Computed values

With DFT-LDA, we obtain for InTaO4 (C2/m) (+1.5% uniaxial strain along [010]) an energy relative to the unstrained cell of 2.198 meV/atom and a uniaxial stress, positive in tension of 3.508 GPa.
With HSE, we obtain for trigonal Y3AsS2 (P-3m1, #164) (remark: doubtful: it includes the strain energy of another functional's geometry) a formation energy of -2.10 eV per atom.
Calculations on monoclinic SbNO (Cc, #9) (ε_biax = +1% in the (001) plane, all other strains zero) with r²SCAN yield a mean distance to the nearest neighbour of 1.931 Å, a shortest distance from Sb to its first shell of neighbours of 1.927 Å and a longest distance from Sb to its first shell of neighbours of 1.942 Å.
Calculations on ZrAgGe2 (P4/nmm) with GGA-PBEsol (remark: without LO-TO splitting) yield a highest zone-center phonon frequency of 228 cm⁻¹.
Calculations on cubic Zr3VO (Pm-3m, #221) with AM05+SOC yield a density of states within about 0.2 eV of the Fermi level of 0.876 states/eV per atom.
Calculations on Pb3S2Se (C2/c) (-2.4% biaxial strain in the (001) plane, other dimensions held) with HISS+SOC yield an energy relative to the unstrained cell of 12.23 meV/atom and a mean in-plane stress, positive in tension of -2.333 GPa.
Calculations on tetragonal Al3AsSb2 (I-4m2, #119) ((001) in-plane biaxial strain of -2.4%) with r²SCAN yield a volume of 26.5 Å³ per atom.
With r²SCAN, we obtain for monoclinic CsRbBi2S4 (C2, #5) a lowest optical phonon at the zone centre (negative if imaginary) of 31.16 cm⁻¹.
Calculations on trigonal Zr2SSeTe2 (P3m1, #156) with rVV10 yield a bulk modulus of 32 GPa.
Calculations on Sr4Sn2TeSe5 (C2/m) with MACE-MPA-0 (machine-learned potential) yield a volume of 31.6 Å³ per atom.
Calculations on PbLaZnNbO6 (R3) with HSE yield a bulk modulus of 106 GPa.
Calculations on orthorhombic Sc3InY2N6 (Pmmm, #47) with GGA-PBEsol (remark: doubtful) yield a mean electron effective mass of 0.24 electron masses.
With GGA-PBEsol, we obtain for trigonal BaPb2S3 (P-3m1, #164) (remark: doubtful) a mean electronic relative permittivity of 9.595 and a long-wavelength refractive index (mean over directions) of 3.098.
With EV93, we obtain for cubic MgZrIrAl (F-43m, #216) (in the unit cell of MgZrIrIn) a theoretical smallest direct gap of 1.341 eV.
With MACE-MPA-0 (machine-learned potential), we obtain for hexagonal VGe2 (P6222, #180) a volume of 14.6 Å³ per atom.
With GGA-PBEsol, we obtain for trigonal Mg2HgZn3Te6 (P3m1, #156) a formation energy of -0.48 eV per atom.
Calculations on cubic PtGeS (P213, #198) with evGW@r²SCAN yield a theoretical band gap of 1.83 eV.
With BEEF-vdW, we obtain for tetragonal CdNbNi2 (P4/mmm, #123) a bulk modulus of 129 GPa.
With PET-OMAD-S (machine-learned potential), we obtain for SiGe9 (I-4m2) (+1.6% uniaxial strain along [110], other dimensions held) a lowest optical phonon at the zone centre (negative if imaginary) of 60.17 cm⁻¹.
Calculations on cubic TaRhNi4 (F-43m, #216) ((001) in-plane biaxial strain of -0.75%) with r²SCAN yield a lowest optical phonon at the zone centre (negative if imaginary) of 120.9 cm⁻¹.
With LDA (VWN), we obtain for cubic ScIrCoGa (F-43m, #216) a density of states within about 0.2 eV of the Fermi level of 0.296 states/eV per atom and a mean Fermi velocity of 3.130 10⁵ m/s.
Calculations on triclinic Na3LiH4Te4 (P1, #1) with GGA-PBEsol yield a mean electron effective mass of 0.42 electron masses.
Calculations on tetragonal Sr3AsClBr2 (P4/mmm, #123) with MS-B86bl yield a hole mass (harmonic mean over directions) of 0.459 m_e.
With r²SCAN, we obtain for Ba2MoZnN (P4/mmm) (remark: doubtful) a formation energy of -0.15 eV per atom.
With r²SCAN, we obtain for monoclinic KAgZn3S3O (Cm, #8) a volume of 19.7 Å³ per atom.
With HSE, we obtain for Ag2Au (I4/mmm) (+3% biaxial strain in the (001) plane) a lowest optical phonon at the zone centre (negative if imaginary) of 82.84 cm⁻¹.
Calculations on trigonal Mg2H2O3 (P-3m1, #164) (-3% [11-20] uniaxial strain) with vdW-DF-cx (remark: without LO-TO splitting) yield a highest zone-center phonon frequency of 3664 cm⁻¹.
Calculations on orthorhombic Cs2HfSe3 (Cmcm, #63) with GGA-PBEsol yield a bulk modulus of 22 GPa.
Calculations on PbNb2O6 (C2/m) (-1.5% biaxial strain in the (001) plane) with HSE yield a lowest optical phonon at the zone centre (negative if imaginary) of 50.89 cm⁻¹.
With SevenNet-l3i5 (machine-learned potential), we obtain for tetragonal Hf2WN3 (I4/mmm, #139) a volume of 11.5 Å³ per atom.
Calculations on tetragonal TaMoVCrC2 (P4mm, #99) (+1% [110] uniaxial strain) with HSE yield a density of states within about 0.2 eV of the Fermi level of 0.420 states/eV per atom, an energy relative to the unstrained cell of 2.137 meV/atom and a uniaxial stress, positive in tension of 5.743 GPa.
Calculations on rhombohedral CdZn4Te5 (R3m, #160) with r²SCAN yield a volume of 29.9 Å³ per atom.